| Formula | Space group | System | Functional | Remark | Result |
|---|---|---|---|---|---|
| triclinic Zr6Ni2Si5Ge | P1 | middle pair | CHGNet 0.3.0 (machine-learned potential) | doubtful: the cells may differ in a second way, such as a distortion that only some of them made, so their differences needn't come from the stated change | energy of the pair relative to the two isolated defects 0.139 eV |
| tetragonal NiTaO4 | I4_1md | - | PBEsol+U | - | largest on-site spin moment 1.062 μ_B |
| Co5Te6 | - | (10-11)-cut slab, about 11 Å thick | DFT-r2SCAN | - | work function 4.58 eV |
| rhombohedral Mg6Ga5N | R-3c | neutral Mg_i, 24-atom cell, from the pure elements | DFT-HSE06 | doubtful: it includes the strain energy of another functional's geometry | ΔE_f 1.43 eV |
| Zr6N2O | Pnnm | (001) surface, 4.9 Å film | HISS | doubtful: it includes the strain energy of another functional's geometry | specific surface energy 2.32 J/m^2 |
| rhombohedral NbMo6 | R-3m | (0001) face, 19.1 Å film | DFT-r2SCAN | - | specific surface energy 3.35 J/m^2 |
| hexagonal YAuSi | P6_3/mmc | - | DFT-PBEsol | - | average DOS within approximately ±0.4 eV of the Fermi level 0.453 states/eV per atom |
| Ca4PdN2 | Cmcm | Ba substituting for Ca (4-fold site), 1 in 16 | DFT-PBEsol | - | substitutional energy 0.68 eV |
| orthorhombic Ta3W2C5 | Immm | - | DFT-HSE06 | doubtful: it includes the strain energy of another functional's geometry | formation energy -0.32 eV/atom |
| WC-type hafnium monosulfide | - | (11-20) face, 6.7 Å film | WC | - | average DOS within approximately ±0.2 eV of the Fermi level 0.779 states/eV per atom |
| tetragonal ZrTi4Co | P4/mmm | (110) face, 6.3 Å film | DFT-HSE06 | - | average DOS within approximately ±0.2 eV of the Fermi level 0.567 states/eV per atom; spin polarization near E_F 17.36 %; largest on-site spin moment 1.655 μ_B |
| trigonal La3Bi2Se | P-3m1 | (10-10) face, 15.7 Å film | DFT-r2SCAN | - | calculated band gap E_g 0.00 eV |